interstitial Mg atom in organosilicate glass (SiCOH) with 25% CH2 bridges, charge +2, Fermi level at mid-gap, mean over cells' lowest sites by PBEsol on r2SCAN geometries (remark: not checked against measurements; the glass is a bond-switching model) -> formation energy in the Mg-rich limit (bulk Mg reference) 1.17 eV, solution energy relative to a free Mg atom -0.54 eV
a-SiO2 surface with OH coverage of 4.1 nm⁻², etch step (*O)SiF3 + HBr(g) → *OH + SiBrF3(g) (HBr breaking the last Si-O back bond; once the site has reacted with 2 HF), at the Si that starts bonded to F at 1.56, F at 1.57, F at 1.57 and O at 1.60 Å, whose 1.60 Å bond breaks, 1.45 nm² cell by transition-state theory on HSE06-D3(BJ)//r2SCAN+rVV10 with a CCSD(T) cluster correction (remark: r2SCAN+rVV10 missed its lab check on barriers; a lower path may exist; one patch of a glass that a learned potential made; one site of one small amorphous model; the surface is metastable, as it has a lower form) -> log10 of the forward rate per vacant site (s⁻¹) from the gas at a reactant partial pressure of 1 Torr and 25 °C -17.4, log10 of the forward rate per vacant site (s⁻¹) from the gas at a reactant partial pressure of 1 Torr and 250 °C -9.1, log10 of the forward rate per vacant site (s⁻¹) from the gas at a reactant partial pressure of 1 Torr and 600 °C -4.6, log₁₀ of the surface reaction rate constant k (s⁻¹) from the adsorbed state at 25 °C -13.4, log₁₀ of the surface reaction rate constant k (s⁻¹) from the adsorbed state at 250 °C -2.6, log₁₀ of the surface reaction rate constant k (s⁻¹) from the adsorbed state at 600 °C 3.1
bare tungsten(110), reaction AlMe3 → C3H8Al* + H* (by C-H scission; AlMe3 = trimethylaluminium) at a full inhibitor layer of acetic acid (bound by AcOH → C2H3O2* + ½ H2; 7.4 per nm²), 1.48 nm² cell by r2SCAN+rVV10 (remark: not checked against measurements; the inhibitors move aside, over an unknown barrier) -> saddle-point energy relative to the isolated reactants 2.31 eV, ETS − EIS, with the adsorbed state as initial state (IS) 3.61 eV, inhibitor-induced shift in transition-state energy (inhibited minus uninhibited surface, each at its best site) 4.13 eV, energy change of reaction from isolated reactants to adsorbed products 2.00 eV
bare Mo(110), C atom (bonded to 3 H and C) of intact adsorbed MeCHO, coverage 0.89 per nm² by r2SCAN ΔSCF on r2SCAN+rVV10 geometries (remark: not checked against measurements) -> core-level C 1s binding-energy shift (relative to C bonded to 3 H and C in gaseous MeCHO, after adding the adsorbate-free surface's work function) -2.15 eV, initial-state part of the C 1s shift (relative to C bonded to 3 H and C in gaseous MeCHO, after adding the adsorbate-free surface's work function) 0.44 eV, final-state (screening) part of the C 1s shift (relative to C bonded to 3 H and C in gaseous MeCHO, after adding the adsorbate-free surface's work function) -2.59 eV
Ge-doped m-Hf0.5Zr0.5O2 (P21/c), 6.25 cat% Ge, stress-free, one quasi-random Hf15Zr15Ge2O64 cell by HSE (remark: not checked against measurements) -> average high-frequency dielectric constant ε∞ 4.37
β-Ga2O3, H-N pair (H_{i}–N_{O}), charge 0, on the O site with 3 Ga at 1.84 to 1.94 Å, atom: Ga with 3 O at 1.83 to 1.89 Å and 1 N at 1.88 Å, 1.9 Å from the defect by r2SCAN ΔSCF (remark: such values missed their lab check, which had only other elements) -> Ga 2p core-level shift relative to the same site in the perfect crystal -0.20 eV, Ga 2p core-level binding energy shift relative to the average over Ga sites in the perfect crystal -0.15 eV, initial-state component of the gallium 2p XPS chemical shift, referenced to the same crystallographic site in the defect-free host -0.09 eV, core-hole screening component of the gallium 2p XPS chemical shift vs. the same crystallographic site in the defect-free crystal -0.11 eV
5-layer stack of BN in Ab Bc Ab Ca Ab stacking, sites lettered from the bottom, anions in capitals by optB86b-vdW (remark: not checked against measurements) -> site-averaged electrostatic potential difference φ_2 − φ_1 (layers indexed bottom to top) 157.0 mV, site-averaged electrostatic potential difference φ_3 − φ_2 (layers indexed bottom to top) -138.7 mV, site-averaged electrostatic potential difference φ_4 − φ_3 (layers indexed bottom to top) -141.6 mV, site-averaged electrostatic potential difference φ_5 − φ_4 (layers indexed bottom to top) 112.5 mV
the gas-phase dissociation Si(tBu)F3⁺ → SiF3 + tBu⁺ by ωB97M-V//ωB97X-D3(BJ) (remark: not checked against measurements) -> D(0 K) 0.74 eV
H adatom on Ir(111) precovered with 21.3 B atoms per nm², 1.03 nm² cell by rev-vdW-DF2 (remark: the surface itself rearranges; the search may have missed a lower arrangement of the layer) -> shortest interfacial H–B bond, adsorbate H to surface B 1.19 angstrom
bare Rh(111), In atom (in CH3In; bonded to C, and to 3 Rh of the surface) of reacted InMe3 (split into CH3In (on Rh) and 2 × CH3 (on Rh)), coverage 1.01 per nm² by r2SCAN+rVV10 (remark: other products may be lower) -> In–C bond length 2.15 angstrom, minimum In–Rh bond distance to the substrate 2.64 angstrom, longest In–Rh bond length to the surface 2.69 angstrom, height relative to the topmost heavy atom of the surface before adsorption 2.2 angstrom
wurtzite GaN:Si with 12.5% cation-site substitution and 4.17% of cation sites vacant for charge compensation, stress-free, one quasi-random Ga40Si6N48 cell, single domain by r2SCAN+rVV10 (remark: not checked against measurements) -> stress-form piezoelectric constant (e33) 0.82 C/m², stress-form piezoelectric constant (e31) -0.40 C/m², stress-form piezoelectric constant (e15) -0.31 C/m², e31,f piezoelectric coefficient of a substrate-clamped film -0.59 C/m²
F_O defect in a-In-Ga-Zn-O with a cation ratio of In:Ga:Zn = 1:2:1, at an O site originally bonded to Ga at 1.82 Å, Ga at 1.85 Å, Ga at 2.09 Å by DD-PBE0 (remark: a learned potential made the glass; not checked against measurements; one site in one model) -> reaction energy Er for occupying the vacant O site from ½F2 (charge state going from 0 to +1, electron chemical potential at the CBM, negative if downhill) -3.46 eV, reaction energy Er for occupying the vacant O site from ½F2 (charge state going from +2 to +1, electron chemical potential at the CBM, negative if downhill) -5.50 eV
(110)-oriented silicon in which every top surface atom carries one H atom, etch step F2(g) → F (on a further H) + F (on the site's neighbour Si), with the surface's Si-H parted, which frees HF (the first reaction of F2 near the Si-Si chain bond of (*Si)(*SiH)2SiF), 1.25 nm² cell by HSE06-D3(BJ)//r2SCAN+rVV10 (remark: not checked against measurements) -> energy change on forming the product from the separated reactants -6.88 eV
wurtzite AlN [P63mc], P on Al's site, charge -2, atom: P with 2 N at 1.84 to 1.85 Å and 2 Al at 2.54 Å, part of the defect by r²SCAN -> QTAIM atomic charge of P in the ground state 0.45 e
NH3/Cu(110), clean surface, coverage 0.93 per nm², intact by vdW-DF2 (remark: the same calculation in r2SCAN+rVV10 missed its lab check) -> binding energy to the surface (negative if bound) -0.68 eV
TiAl3 [I4/mmm], Ru on Al's site, the lowest of the inequivalent sites by PBEsol on r2SCAN geometries (remark: not checked against measurements) -> defect formation energy of dissolved Ru, chemical potentials fixed by bulk Ru and bulk Al 0.44 eV